MnFe5 [No. 38]
functional: DFT-r2SCAN
magnetization M: 2.96 μB per atom

Co3Pt5 [No. 65]
functional: DFT-r2SCAN
D_calc: 17.07 g/cm³
E_hull (compound itself excluded from the hull): 18 meV atom⁻¹
E_coh: 5.46 eV per atom
D(EF): 0.62 per eV per atom

Rb3ScCl6 [No. 225]
functional: diffusion Monte Carlo on cohesion (with LDA's fixed nodes, against r2SCAN)
DMC correction to E_coh: 0.04 eV per atom

half-Heusler ScPtSb
functional: DFT-HSE06
theoretical band-gap energy: 0.96 eV

TbFe4Al8 [No. 139]
functional: r2SCAN+DMFT at 600 K with a fixed double counting
remark: 4f levels left out
magnetic-ion share of the DMFT DOS at the gap edge where that share is smaller (0 if gapless or if a wide band sets the gap): 0.00 %

NiC2O4 [P21/c]
functional: r2SCAN+U
largest atom-resolved magnetic moment: 1.70 μB
μ_0M_s: 0.00 T
magnetic energy difference ΔE = E_other − EFM (lowest-energy other order): -18 meV per magnetic atom

V3Te4 [C2/m]
functional: r2SCAN+rVV10
D_calc: 6.59 g/cm³
E_hull (compound itself excluded from the hull): 0 meV atom⁻¹
E_coh: 4.14 eV per atom
D(EF): 0.18 per eV per atom

Sn3Se4(110) [No. 65]
functional: r2SCAN+rVV10
work function: 4.47 eV

CsSe4 [No. 14]
functional: DFT-HSE06
theoretical minimum vertical gap between the valence and conduction bands: 1.59 eV
theoretical band gap with SOC: 1.55 eV

LaPd2Ga2 [P4/nmm], (112) surface
functional: DFT-r2SCAN
surface energy per unit area: 1.08 J/m²

stibnite Sb2S3
functional: r2SCAN+rVV10
D_calc: 4.57 g/cm³
E_hull (compound itself excluded from the hull): -68 meV atom⁻¹
E_coh: 3.28 eV per atom
measured: density 4.64 g/cm³ (orthorhombic), cohesive energy 3.12 eV per atom (heats of formation)

LaRu2Si2 [No. 139]
functional: DFT-r2SCAN
incompressibility: 126 GPa

RbNaPbO3(11-1) [No. 15]
functional: DFT-r2SCAN
surface energy per unit area: 0.56 J/m²

EuCoGe3 [I4mm], (213) surface
functional: DFT-r2SCAN
surface energy per unit area: 1.13 J/m²

TmN [No. 225]
functional: DFT-r2SCAN
D_calc: 11.11 g/cm³
E_hull (compound itself excluded from the hull): -362 meV atom⁻¹
measured: density 10.84 g/cm³ (NaCl type)

Ca2ZrO4 [No. 55]
functional: DFT-r2SCAN
D_calc: 4.22 g/cm³
E_hull (compound itself excluded from the hull): -7 meV atom⁻¹
E_coh: 6.53 eV per atom

Cs2ZrF6 [No. 164]
functional: DFT-HSE06
theoretical minimum vertical gap between the valence and conduction bands: 9.22 eV
theoretical band gap with SOC: 9.17 eV

LaIn3S6(10-1) [No. 11]
functional: DFT-r2SCAN
surface energy per unit area: 0.17 J/m²

LiBC4N4 [P-43m]
functional: DFT-HSE06
theoretical band-gap energy: 8.02 eV

LaMo2O6 [P21]
functional: r2SCAN+DMFT at 600 K
DMFT fractional weight of one magnetic ion species in the states at the poorer gap edge: 40 %

IrAsTe [No. 198]
functional: DFT-r2SCAN
magnetization M: 0.00 μB per atom

Mn2Fe5Al [No. 123], double counting: fixed, bands: pbesol, kelvin: 300
functional: PBEsol+DMFT at 300 K with a fixed double counting, paramagnetic
theoretical paramagnetic-phase band gap from dynamical mean-field theory: 0.0 eV
DMFT long-time local moment along one axis in the paramagnetic state, maximum over sites: 2.82 μB
maximum DMFT instantaneous local moment √⟨m_z²⟩: 3.17 μB

LiBC [No. 194]
functional: DFT-HSE06
theoretical minimum vertical gap between the valence and conduction bands: 1.95 eV
D_calc: 2.19 g/cm³
E_hull (compound itself excluded from the hull): -96 meV atom⁻¹

NaSrAs [No. 189]
functional: DFT-HSE06
theoretical band-gap energy: 1.54 eV